Within optB88-vdW//r²SCAN+rVV10, the reaction MoCl5 → MoCl4* + Cl* at a full inhibitor layer of butylamine (bound by BuNH2 → C4H10N* + ½ H2; 5.6 per nm²) on TiN(100) (clean surface) (simulation cell cross-section 1.78 nm²) (remark: not checked against measurements; from a constrained structure, not a true saddle; the adsorbed precursor is ionized, so this holds only at about one per cell) is found to have an activation barrier (from the adsorbed state) of 0.61 eV.
The etch step (*Si)2(*SiCl)Si• + IF5(g) → (*Si)2(*SiCl)SiF + IF4(g) (the dangling bond taking F from IF5) on Si(100)-(2×1) slab fully Cl-capped at the dimers, one Cl per dimer atom (1.18 nm^2 surface supercell) was studied in HSE06-D3(BJ)//r²SCAN+rVV10 with a ωB97M-V cluster correction (remark: r2SCAN+rVV10 missed its lab check on barriers; semilocal DFT tends to lower or remove radicals' barriers), where its activation barrier (from the adsorbed state) equals 0.36 eV and its transition-state energy (relative to the separated reactants) equals 0.09 eV.
Within ωB97M-V//r²SCAN+rVV10, the reaction Ru(chd)(CO)3 → Ru(chd)(CO)2* + CO (Ru(chd)(CO)3 = tricarbonyl(1,3-cyclohexadiene)ruthenium) on amorphous Al$_{2}$O$_{3}$ surface bearing 7.2 OH groups per nm² (simulation cell cross-section 1.11 nm²) (remark: r2SCAN+rVV10 missed its lab check on barriers; one patch of a glass that a learned potential made; other bonds change too; the slab has a lower form) is found to have an activation barrier (from the adsorbed state) of 1.56 eV and a transition-state energy (relative to the separated reactants) of 0.59 eV.
The reaction O-H* + O-Hf(NMe2)3* → (O)2Hf(NMe2)2* + HNMe2 (later ligand exchange; following O-H* + Hf(NMe2)4 → O-Hf(NMe2)3* + HNMe2; the grafted Hf is bonded to two O of the surface) on hydroxylated monoclinic HfO2(-111), with 2.3 terminal OH and 2.3 bridging OH per nm² (1.31 nm² cell) was studied in HSE06-D3(BJ)//r²SCAN+rVV10 (remark: r2SCAN+rVV10 missed its lab check on barriers), where its activation barrier equals 1.44 eV, its reverse barrier (from the adsorbed products) equals 0.70 eV and its overall barrier (largest rise from any state to a later one, desorption included) equals 1.84 eV.
The etch step (*O)2SiF2 + CH3F(g) → (*O)SiF3 + *OCH3 (CH3F breaking the Si-O back bond) on amorphous SiO$_{2}$ with 4.1 × 10¹⁴ F atoms/cm² (Si center, neighbors before reaction F (1.56 Å), F (1.58 Å), O (1.60 Å) and O (1.61 Å), scission of the 1.61 Å bond, 1.45 nm² cell) was studied in r²SCAN+rVV10 (remark: this method missed its lab check on barriers; one patch of a glass that a learned potential made; one site of one small amorphous model; the surface is metastable, as it has a lower form), where its activation barrier (from the adsorbed state) equals 2.36 eV, its transition-state energy (relative to the separated reactants) equals 2.02 eV, its reverse barrier equals 2.34 eV and its overall barrier (largest rise from any state to a later one) equals 2.36 eV.
The reaction O-H* + Hf(OtBu)4 → O-Hf(OtBu)3* + tBuOH (Hf(OtBu)4 = tetrakis(tert-butoxo)hafnium) on amorphous Ta$_{2}$O$_{5}$ surface bearing 4.7 OH groups per nm² (simulation cell cross-section 1.27 nm²) was studied in HSE06-D3(BJ)//r²SCAN+rVV10 (remark: r2SCAN+rVV10 missed its lab check on barriers; a higher saddle may lie on the way; a lower path may exist; crowded by its periodic images; one patch of a glass that a learned potential made; the slab has a lower form), where its activation barrier (from the adsorbed state) equals 0.20 eV and its transition-state energy (relative to the separated reactants) equals -2.30 eV.
The reaction N-H* + Hf(OtBu)4 → N-Hf(OtBu)3* + tBuOH (Hf(OtBu)4 = tetrakis(tert-butoxo)hafnium) at a full inhibitor layer of acetic acid (bound by AcOH + NH2* → C2H3O2* + NH3; 4.3 per nm²), less one molecule per cell, on amorphous Si3N4 with 4.3 NH2 and 4.3 NH per nm² (1.16 nm² cell) was studied in rev-vdW-DF2//r²SCAN+rVV10 (remark: not checked against measurements; crowded by its periodic images; its edge-sharing tetrahedra may be unusually reactive; one patch of a glass that a learned potential made; the slab has a lower form), where its activation barrier (from the adsorbed state) equals 2.29 eV.
Within rev-vdW-DF2//r²SCAN+rVV10, the reaction H* + H* → H2(g) (recombinative desorption) at neighbouring atoms of two dimers in one row (Si-H and Si-H) on otherwise clean 2×1 Si$_{0.25}$Ge$_{0.75}$(001) (periodic surface cell, 2.51 nm²) (remark: r2SCAN+rVV10 missed its lab check on barriers; one random arrangement of the alloy) is found to have an activation barrier of 1.84 eV and a reverse barrier (from the adsorbed products) of 0.39 eV.
Within HSE06-D3(BJ)//r²SCAN+rVV10, the reaction Cl* + H* → HCl(g) (recombinative desorption) with one atom from each of two neighbouring top atoms that aren't dimerised (GeH-Cl and GeH-H) on otherwise H-covered Ge(001)-2×1 (2.56 nm² cell) (remark: r2SCAN+rVV10 missed its lab check on barriers; a lower path may exist) is found to have an activation barrier of 2.01 eV and a reverse barrier (from the adsorbed products) of 1.62 eV.
The reaction Ru(C6H6)(chd) → Ru(C6H6)* + chd (Ru(C6H6)(chd) = (benzene)(1,3-cyclohexadiene)ruthenium) on AlN(0001) with 75% of the surface Al atoms bearing NH$_{2}$ and 25% bearing NH$_{3}$ (simulation cell cross-section 1.00 nm²) was studied in r²SCAN+rVV10 (remark: this method missed its lab check on barriers; a lower path may exist; a spin crossing wasn't calculated; the path was followed in a higher electronic state; the polar slab has an unscreened field), where its activation barrier (from the adsorbed state) equals 2.64 eV and its transition-state energy (relative to the separated reactants) equals 2.02 eV.
Within r²SCAN+rVV10, the reaction MoO2Cl2 → MoO2Cl* + Cl* on bare CoSi2(111), ending in a Si-Co-Si trilayer (1.10 nm² cell) (remark: this method missed its lab check on barriers; a higher saddle may lie on the way; other bonds change too; the adsorbed molecule has a nearly broken bond) is found to have an activation barrier (from the adsorbed state) of 0.15 eV.
Within r²SCAN+rVV10, the reaction Si-C + H2O → Si-OH + H-C of one molecule with one Si-C bond in hydrogenated amorphous SiCN with 21 atomic percent hydrogen (simulated as Si$_{46}$N$_{32}$C$_{26}$H$_{28}$) (for one representative 1.9 Å Si–C bond, attacked Si coordinated by 2 N and 2 C, leaving C by 2 H and 2 Si, at 107°, 110° and 112° to the breaking bond) (remark: barely checked against measurements; the glass is a bond-switching model; other bonds change too; this glass's gap and easiest reactions may be those of defects; probably about 0.2 eV too low, to judge by coupled cluster on molecules; includes the molecule's move from another atom, where it may react more easily) is found to have an activation barrier (from the molecule's lowest state beside the bond) of 1.48 eV.
The reaction CH3* + H* → CH4(g) (recombinative desorption) at an atom of a step's edge and the lower terrace's nearest (C-CH3 and Si-H) on otherwise H-covered 4H-SiC(0001) with bilayer steps (2.62 nm² cell) was studied in rev-vdW-DF2//r²SCAN+rVV10 (remark: r2SCAN+rVV10 missed its lab check on barriers; a state with two lone dangling bonds may have a lower, spin-polarized form), where its activation barrier equals 3.35 eV and its reverse barrier (from the adsorbed products) equals 1.01 eV.
The etch step (*Si)2(*SiH)GeF + HF(g) + H2O(g) → (*Si)2GeF2 + *SiH2 + H2O(g) (HF breaking the Ge-Si dimer bond, with H2O as the proton's relay) on Si0.5Ge0.5(100)-(2×1), with one H on each dimer atom (at a site where one Ge atom starts bonded to F at 1.76, Si at 2.40, Si at 2.41, Si at 2.45 Å, 1.22 nm² cell) was studied in HSE06-D3(BJ)//r²SCAN+rVV10 (remark: r2SCAN+rVV10 missed its lab check on barriers; one random arrangement of the alloy), where its activation barrier (from the adsorbed state) equals 1.59 eV, its transition-state energy (relative to the separated reactants) equals 0.72 eV and its reverse barrier (from the adsorbed products) equals 1.56 eV.
The reaction Si-O + HCl → Si-Cl + H-O of one molecule with one Si-O bond in Si$_{32}$C$_{16}$O$_{48}$H$_{32}$ supercell representing OSG (SiCOH) with one CH$_{2}$ bridge per three oxygen bridges (at the bond with the lowest TS energy found) was studied in rev-vdW-DF2 on r²SCAN+rVV10 geometries (remark: barely checked against measurements; the glass is a bond-switching model; probably about 0.2 eV too low, to judge by coupled cluster on molecules; the attacked bond doesn't fully break), where its activation barrier (from the molecule's lowest state beside the bond) equals 1.26 eV.
The reaction C5H7O2* + H2O → Hacac + OH* at a full inhibitor layer of acetylacetone (enol) (bound by Hacac + OH* → C5H7O2* + H2O; 2.8 per nm²) on Cu$_{2}$O(100) surface bearing 5.6 bridging OH groups per nm², representing the native oxide of copper (simulation cell cross-section 1.43 nm²) was studied in HSE06-D3(BJ)//r²SCAN+rVV10 (remark: r2SCAN+rVV10 missed its lab check on layers' densities and losses; a higher saddle may lie on the way; the saddle covers only part of the step; the top comes before the co-reactant splits), where its activation barrier (from the adsorbed state) equals 1.16 eV and its transition-state energy (relative to the separated reactants) equals 0.69 eV.